DFT results

formula	symmetry	method	result
Li3CeNp2S6	C2/m	r²SCAN shifted to the HSE06 gap	refractive index n for 589 nm light polarised normal to (001) 2.36; a-axis refractive index at 589 nm 3.25; refractive index at 589 nm for light polarized along b 3.27
α′-NaV2O5	-	r²SCAN+U shifted to the HSE06 gap	real part of the complex refractive index at 589 nm 1.50
tetragonal Fr2PdCl5	P4/mmm, No. 123	r²SCAN+rVV10 shifted to the HSE06 gap	real part of the complex refractive index at 589 nm 1.46
triclinic Mg2ScCl6	P-1, No. 2	r²SCAN+rVV10 shifted to the HSE06 gap	real part of the complex refractive index at 589 nm 1.20
triclinic EuCoF6	P-1, No. 2	r²SCAN+U shifted to the HSE06 gap	RI at 589 nm (vibration direction 4° from b) 1.51; refractive index (589 nm, 38° from c) 1.53; index of refraction at 52° to the a-axis for a wavelength of 589 nm 1.55
rhombohedral K4La3UTe8	R-3m, No. 166	r²SCAN+rVV10 shifted to the HSE06 gap	real part of the refractive index at 589 nm with the electric field perpendicular to c 2.44; RI at 589 nm (along c) 2.35
C15H10N4	P-1	r²SCAN+rVV10 shifted to the HSE06 gap	real part of the complex refractive index at 589 nm 1.15
FeON	I4/mmm	r²SCAN shifted to the HSE06 gap	real part of the complex refractive index at 589 nm 4.28
Y(SeO3)2	P21/c	r²SCAN shifted to the HSE06 gap	real part of the complex refractive index at 589 nm 1.33
orthorhombic KInSe	Cmcm, No. 63	r²SCAN+rVV10 shifted to the HSE06 gap	real part of the complex refractive index at 589 nm 2.13
monoclinic Pb2Cu2Br7	C2/m, No. 12	r²SCAN+rVV10 shifted to the HSE06 gap	real part of the complex refractive index at 589 nm 1.43
CsAt2	I4/mmm	r²SCAN shifted to the HSE06 gap+SOC	real part of the complex refractive index at 589 nm 1.74
Rb2PdI2Br4	I4/mmm	r²SCAN+rVV10 shifted to the HSE06 gap	real part of the complex refractive index at 589 nm 2.27
monoclinic Cs2N2Br	C2/m, No. 12	r²SCAN+rVV10 shifted to the HSE06 gap	real part of the complex refractive index at 589 nm 0.65
CsV4S8	C2	r²SCAN shifted to the HSE06 gap	index of refraction at 6° to the a-axis for a wavelength of 589 nm 2.01; refractive index at 589 nm for light polarized along b 2.45; refractive index approximately perpendicular to (001) at a wavelength of 589 nm 2.48
α-technetium trichloride	-	r²SCAN+rVV10 shifted to the HSE06 gap	real part of the refractive index at 589 nm with the electric field perpendicular to c 2.84; RI at 589 nm (along c) 2.66
Li6Ru2O7	P-1	r²SCAN shifted to the HSE06 gap	real part of the complex refractive index at 589 nm 1.09
monoclinic SmVO3	P21/c, No. 14	r²SCAN+U shifted to the HSE06 gap	refractive index at 589 nm for light polarized along b 2.20; RI at 589 nm (along c) 2.21; a-axis refractive index at 589 nm 2.45
triclinic C13H9NO4	P-1, No. 2	r²SCAN+rVV10 shifted to the HSE06 gap	real part of the complex refractive index at 589 nm 1.63
Sr12Zn2Co6O25	C2/m	r²SCAN+U shifted to the HSE06 gap	real part of the complex refractive index at 589 nm 1.87
triclinic LiPtH2F8	P-1, No. 2	r²SCAN+rVV10 shifted to the HSE06 gap	real part of the complex refractive index at 589 nm 1.03
triclinic C13H13N3O5	P-1, No. 2	r²SCAN+rVV10 shifted to the HSE06 gap	real part of the complex refractive index at 589 nm 3.12
monoclinic Rb2Li2SrF7	C2/m, No. 12	r²SCAN shifted to the HSE06 gap	real part of the complex refractive index at 589 nm 0.98
monoclinic Na3ScPu2Se6	C2/m, No. 12	r²SCAN+rVV10 shifted to the HSE06 gap	refractive index approximately perpendicular to (001) at a wavelength of 589 nm 2.25; refractive index at 589 nm for light polarized along b 2.56; index of refraction at 5° to the a-axis for a wavelength of 589 nm 2.57